Ru4Sr3O12(100) surface (space group I4/mmm, tetragonal); RPBE; adsorption energy of CH3 by RPBE 0.45 eV